A15 triniobium tin, +1.6% uniaxial strain along [001]
functional: HISS
theoretical bandgap: 0.00 eV
measured: unstrained Nb3Sn (A15, Pm-3n): band gap = 0 eV (a metal, no gap)

TaMoN (P4/nmm, No. 129), +2% uniaxial strain along [001], other dimensions held
functional: PET-OMAD-S (machine-learned potential)
elastic strain energy: 7.929 meV/atom
σ (uniaxial, tension positive): 10.09 GPa

Pb₂ZnSnS₄ (R-3m, No. 166)
functional: DFT (PBEsol)
B0: 67 GPa

PtCuGaMg (F-43m)
functional: HSE06 hybrid DFT
elastic stiffness constant C44: 72.99 GPa
isotropic Poisson ratio (VRH): 0.373